First-principles data

Task: estimate the GW (G0W0@r²SCAN) result for Ba$_{3}$As$_{2}$Sb [P$\bar{6}$2m, hexagonal] (-3.6% biaxial strain in the (10-10) plane).
Answer: calculated E$_{g}$ (direct) 1.344 eV

Q: What does mBEEF give for Al$_{8}$N$_{2}$P$_{4}$SbAs [Fmm2, orthorhombic]?
A: The calculated E$_{g}$ (direct) is 0.684 eV.

Q: What does HSE06+D3 give for C$_{2}$H$_{6}$Hg$_{2}$O$_{6}$Te$_{2}$ [C2/c, monoclinic] (at 6 GPa)?
A: The calculated E$_{g}$ (direct) is 2.889 eV.

Task: estimate the TASK result for C$_{4}$H$_{9}$NO$_{2}$Se [P$\bar{1}$, triclinic] (+1% uniaxial strain along [010]).
Answer: calculated E$_{g}$ (direct) 5.102 eV

Q: What does r2SCAN meta-GGA give for Cd$_{2}$HgSe$_{3}$ (cadmium mercury selenide) [P3m1, trigonal] (on the lattice of Cd2HgS3)?
A: The calculated E$_{g}$ (direct) is 0.510 eV.

Task: estimate the r2SCAN meta-GGA result for BiBaSe$_{2}$F [P4/nmm, tetragonal] (+1.5% uniaxial strain along [110]).
Answer: calculated E$_{g}$ (direct) 0.897 eV

Task: estimate the r2SCAN meta-GGA result for Pb3STe2 [Immm] (+3% biaxial strain in the (010) plane).
Answer: calculated E$_{g}$ (direct) 0.819 eV

Q: What does r²SCAN-L give for Li$_{2}$CaPbCl$_{6}$ (lithium calcium lead chloride) [R3, rhombohedral] (-3% uniaxial strain along [0001])?
A: The calculated E$_{g}$ (direct) is 4.327 eV.

Task: estimate the LC-ωPBE result for CaTiH$_{6}$ (calcium titanium hydride) [R$\bar{3}$, rhombohedral].
Answer: calculated E$_{g}$ (direct) 5.161 eV

Task: estimate the GW (G0W0@r²SCAN) result for Mg$_{2}$HgZn$_{2}$Te$_{5}$ (magnesium mercury zinc telluride) [I$\bar{4}$m2, tetragonal].
Answer: calculated E$_{g}$ (direct) 2.145 eV

Task: estimate the RS-DDH result for Ge2H4O2SSe [Pc] (at 2 GPa).
Answer: calculated E$_{g}$ (direct) 4.410 eV

Q: What does r2SCAN meta-GGA give for Ta$_{2}$MoO$_{8}$ (tantalum molybdenum oxide) [Cmm2, orthorhombic] (at 5 GPa)?
A: The calculated E$_{g}$ (direct) is 1.953 eV.

Task: estimate the BEEF-vdW result for K$_{2}$BaGeSSe$_{3}$ [P1, triclinic] (on the lattice of BaAg2GeSSe3).
Answer: calculated E$_{g}$ (direct) 1.612 eV

Task: estimate the HSE06+D3 result for C$_{7}$H$_{9}$N [Fdd2, orthorhombic].
Answer: calculated E$_{g}$ (direct) 5.328 eV

Task: estimate the HSE06+D3 result for Ga5Al3TeSe7 [P3m1] (-2.25% biaxial strain in the (0001) plane, other dimensions held).
Answer: calculated E$_{g}$ (direct) 1.438 eV, elastic strain energy 10.13 meV atom⁻¹ and average in-plane stress (tensile positive) -2.895 GPa

Task: estimate the HSE06 hybrid DFT result for Pb$_{3}$Cd$_{2}$Se$_{5}$ (lead cadmium selenide) [R$\bar{3}$m, rhombohedral] (+2% uniaxial strain along [11-20], other dimensions held).
Answer: calculated E$_{g}$ (direct) 0.981 eV, elastic strain energy 2.523 meV atom⁻¹ and uniaxial stress σ (positive in tension) 1.626 GPa